Calculated properties

## Hf2Mo in Cmcm, No. 63
LAK results
electronic density of states near the Fermi level (within about 0.2 eV): 1.013 states/eV per atom

## Ti2Ni2Cu2InAl in P-4m2, No. 115
BEEF-vdW results
E_form: -0.35 eV per atom

## MgMnNi4Au2N2 in I4/mmm, No. 139, -1% equibiaxial strain in (100)
r2SCAN+rVV10 results
remark: not the ground state
electronic density of states near the Fermi level (within about 0.2 eV): 0.448 states/eV per atom
spin polarization P close to the Fermi level: -3.82 %
maximum spin magnetic moment on a single atom: 3.168 μ_B
ΔE vs. the undeformed cell: 2.125 meV per atom
mean in-plane normal stress in the tension-positive convention: -3.034 GPa

## CdGaSbS in R3m, No. 160
HISS+SOC results
volume: 26.7 A^3/atom

## Mg4ZnO5 in I4/mmm, No. 139
revTPSS results
remark: doubtful: it includes the strain energy of another functional's geometry
E_form: -2.51 eV per atom

## Mg3ZnO4 in P4/mmm, No. 123
HSE12 results
calculated direct band gap: 5.886 eV

## AgYSn2 in P4/mmm
DFT-PBEsol results
remark: without LO-TO splitting
highest-frequency Γ mode without LO–TO splitting: 192 1/cm

## Mg4CuGa in I422, No. 97, +3% equibiaxial strain in (100)
PET-MAD-S 1.6 (machine-learned potential) results
volume: 19.4 A^3/atom

## Ga2AlN3 in I-4m2, -2.25% biaxial strain in the (110) plane, other dimensions held
MS2 results
ΔE vs. the undeformed cell: 18.25 meV per atom
mean in-plane normal stress in the tension-positive convention: -11.23 GPa

## CsRb2Ir3S6 in Cm, No. 8
r2SCAN-L results
remark: doubtful: it includes the strain energy of another functional's geometry
E_form: -0.80 eV per atom

## Cd2HgZn3S6 in P3m1, No. 156
GLLB-SC results
effective mass of electrons: 0.16 m_0

## LiBrF2 in R-3m, No. 166
DFT-PBEsol results
remark: doubtful: the cell is unstable against strain in DFT
single-crystal elastic constant C11: 39.80 GPa
single-crystal elastic constant C12: 31.47 GPa
single-crystal elastic constant C13: 20.79 GPa
single-crystal elastic constant C33: 121.6 GPa
single-crystal elastic constant C44: -28.55 GPa

## ZrTe2S6 in C2/m
PET-OMat-S+D3(BJ) (machine-learned potential) results
remark: without LO-TO splitting
highest-frequency Γ mode without LO–TO splitting: 308 1/cm

## MoRuAg in I4mm
DFT-PBEsol results
incompressibility: 177 GPa

## ZnO (zinc oxide) in F-43m, No. 216
DFT-r2SCAN results
unit-cell edge length a: 4.553 Å
theoretical density: 5.728 g cm⁻³
mean NN distance: 1.971 Å
average nearest-neighbor distance around O (CN = 4): 1.971 Å
lab value: a = 4.47 Å (zinc-blende); ZnO (wurtzite, P63mc): density 5.67 g/cm³ (300 K)

## CGe7 in Pmm2, No. 25
DFT-PBEsol results
electronic density of states near the Fermi level (within about 0.2 eV): 0.071 states/eV per atom
G_VRH: 55.54 GPa
Young's modulus E in the Hill approximation: 135.5 GPa
Poisson's ratio (Voigt–Reuss–Hill average): 0.220
Vickers hardness predicted by an empirical model: 8.386 GPa
longitudinal wave speed cL in a polycrystal: 5.304 km s⁻¹